Simulation summary

GGA-PBEsol gives a nanosheet of TiMoTe<sub>4</sub> (+2% uniaxial strain along the shortest lattice vector) a transverse strain in the plane of 0.081 %.
GGA-PBEsol predicts that a nanosheet of NbMoS<sub>4</sub> (+1.5% in-plane uniaxial strain perpendicular to the shortest lattice vector) has a transverse strain in the plane of -0.369 %.
GGA-PBE gives a nanosheet of ZrSnSe<sub>4</sub> (+2.4% in-plane uniaxial strain perpendicular to the shortest lattice vector) a transverse strain in the plane of -0.838 %.
GGA-PBE predicts that a nanosheet of WZrS<sub>4</sub> (-1% in-plane uniaxial strain perpendicular to the shortest lattice vector) has a transverse strain in the plane of 0.280 %.
GGA-PBEsol predicts that a nanosheet of ZrPtS<sub>4</sub> (+1% in-plane uniaxial strain perpendicular to the shortest lattice vector) has a transverse strain in the plane of -0.112 %.
r²SCAN predicts that a nanosheet of ordered WS<sub>0.5</sub>Se<sub>1.5</sub> (+1.6% in-plane uniaxial strain perpendicular to the shortest lattice vector) has a transverse strain in the plane of -0.321 %.
GGA-PBE gives a sheet of SnGeSe2 (+1% uniaxial strain along a shortest lattice vector) a transverse strain in the plane of -0.916 %.
GGA-PBEsol gives a nanosheet of MoW<sub>3</sub>Se<sub>6</sub>Te<sub>2</sub> (+1% in-plane uniaxial strain perpendicular to the shortest lattice vector) a transverse strain in the plane of -0.170 %.